DFT results

## Ru(CO)<sub>3</sub>(ads) → Ru(CO)<sub>2</sub>(ads) + CO(ads) on Ru(0001)
optB88-vdW//rev-vdW-DF2 results
remark: this method puts whole depositions too far uphill
reaction energy at infinite separation of the adsorbed species: -0.08 eV

## amorphous ZrO2, reaction Zr-O + NH3 → Zr-NH2 + H-O of one molecule with one Zr-O bond, lowest found in a search over such bonds
rev-vdW-DF2 on r²SCAN+rVV10 geometries results
remark: the same calculation in r2SCAN+rVV10 missed its lab check on reaction energies; a learned potential made the glass; the search is unsure in glasses with a metal; the attacked bond doesn't fully break
E(product) − E(empty glass) − E(free molecule): -0.06 eV

## RuAl(110) surface carrying 1.0 F atoms per nm² on its terrace, etch step *AlF + *F → AlF2(g) (the Al is an adatom, and takes F from the terrace), 1.00 nm² slab cell
RPBE//r²SCAN+rVV10 results
remark: not checked against measurements; its electronic state is in doubt; r2SCAN+rVV10's magnetism here may be an artefact; the open-shell product is less sure
ΔE<sub>rxn</sub> including desorption of the products: 2.06 eV
energy of the desorbed gaseous product relative to its adsorbed state: 2.59 eV

## bare (001) face of tetragonal-phase SrTiO<sub>3</sub>, terminated by a TiO<sub>2</sub> plane, etch step HF(g) → F (on 1 Ti) + H (on 1 O) (HF splitting its H-F bond, starting over Ti and O), 1.21 nm² slab cell
RPBE//r²SCAN+rVV10 results
remark: not checked against measurements
reaction energy relative to the separated reactants: -1.54 eV

## the reaction AlHCl* → AlH* + Cl* on Al/Ir-terminated IrAl(110)
r²SCAN+rVV10//rev-vdW-DF2 results
remark: this method puts whole depositions too far uphill; a bond is so stretched that an adsorbate may be little more than its pieces
reaction energy at infinite separation of the adsorbed species: 1.15 eV

## the reaction CHCHCHCHC(CH)O* → CHCHCHCHC(C)O* + H* on Ir(211)
RPBE//rev-vdW-DF2 results
remark: not checked against measurements
reaction energy at infinite separation of the adsorbed species: -0.31 eV

## CH<sub>3</sub>C(O)CHC(CH<sub>2</sub>)O* → CH<sub>3</sub>CCHC(CH<sub>2</sub>)O* + O* on the Si-terminated NiSi<sub>2</sub>(111) surface
RPBE//rev-vdW-DF2 results
remark: not checked against measurements
reaction energy at infinite separation of the adsorbed species: 0.11 eV

## CH<sub>2</sub>NCH<sub>2</sub>* → CH<sub>2</sub>NCH* + H* on Cu(111)
RPBE//rev-vdW-DF2 results
remark: not checked against measurements
reaction energy at infinite separation of the adsorbed species: 0.53 eV